Simulation summary

Formula, Case, Functional, Remark, ²³Na A-tensor eigenvalue with the smallest absolute value [MHz], Principal ²³Na hyperfine coupling constant (intermediate in magnitude) [MHz], Largest-magnitude principal value of the ²³Na hyperfine tensor [MHz]
monoclinic gallium(III) oxide, "sodium on the gallium site, charge -1, spin 1/2, on the Ga site with 6 O at a mean 2.00 Å, about C1 symmetry, nucleus: Na with 6 O at 2.11 to 2.28 Å, part of the defect, 2.28 Å from the atom with the most spin", HSE06 hybrid DFT, the isotropic part lacks core polarization, 2.32, -6.08, -6.11